With hybrid DFT (HSE06), we obtain for Zr$_3$O$_5$Se [Pmmn, #59] a theoretical least direct gap of 2.86 eV.

Calculations on Cs$_2$KAs [P4/nmm, #129] with hybrid DFT (HSE06) yield a theoretical least direct gap of 1.64 eV.

Calculations on PbZr$_2$SnO$_6$ [R3m, #160] with r2SCANh yield a theoretical least direct gap of 3.62 eV, a density of 6.85 g/cm³ and an energy above competing phases of 138 meV/atom.

Calculations on RbSc$_2$SbSe$_5$ [P2$_1$/m, #11] with hybrid DFT (HSE06) yield a theoretical least direct gap of 1.91 eV.

Calculations on orthorhombic BaSrHf2O6 (barium strontium hafnium oxide) [Imm2] with hybrid DFT (HSE06) yield a theoretical least direct gap of 5.56 eV.

With hybrid DFT (HSE06), we obtain for Pd3BrCl5 [Cm] a theoretical least direct gap of 2.32 eV.

Calculations on Li$_4$Fe$_3$F$_{12}$ [R$\bar{3}$, #148] with r2SCAN+U yield a theoretical least direct gap of 0.97 eV.

Calculations on EuSO4 [I41/a] with r2SCAN+rVV10 yield a theoretical least direct gap of 2.01 eV.